{"compound": "entrance-channel complex of the gas-phase HfCl₄ + Si(NH₂)(OSiH₃)₃ → Hf(NHSi(OSiH₃)₃)Cl₃ + HCl reaction", "system": "singlet; second reactant: a molecular model of an amino group on oxide; surface modeled: silicon oxynitride", "method": "PBE0-D3(BJ)//ωB97X-D3(BJ)", "remark": "not checked against measurements", "enthalpy relative to the separated reactants at 298 K [kJ/mol]": -117.2}
{"compound": "gas-phase dissociation SiCl3(acac) → SiCl3 + acac", "system": "acac: acetylacetonato", "method": "PBE0-D3(BJ)//ωB97X-D3(BJ)", "remark": "not checked against measurements", "bond cleavage energy at 0 K [eV]": 3.98}
{"compound": "4H-SiC (space group P6₃mc) with 0.781% of the Si atoms replaced by Ga (3.8×10²⁰ cm⁻³)", "system": "ordered neutral h-site dopants, 4 C neighbors, undoped-host lattice (r2SCAN), site sym. 3m, w/o SOC", "method": "TASK on r2SCAN geometries", "remark": "the same calculation in HSE06 missed its lab check; another form is close in energy, and other methods may prefer it", "calculated change in Eg with doping (host-like valence edge to host-like conduction edge) [eV]": -0.061}
{"compound": "nonpolar o-phase (Pbcn) Hf₀.₅Zr₀.₅O₂ (111) film with 4 layers of metal ions and vacuum on both sides", "system": "orientation given in the axes of a 4.9 × 5.7 × 5.2 Å cell, Hf planes alternating with Zr planes, both faces clean", "method": "r2SCAN+rVV10", "remark": "this method missed its lab check; it may have no barrier to the lower form; only metastable", "percent change in the distance between cation planes 1 and 2 with respect to the bulk (counting from the side with the higher vacuum level) [%]": -0.1, "percent change in the distance between cation planes 2 and 3 with respect to the bulk (counting from the side with the higher vacuum level) [%]": 0.3, "percent change in the distance between cation planes 3 and 4 with respect to the bulk (counting from the side with the higher vacuum level) [%]": -0.2}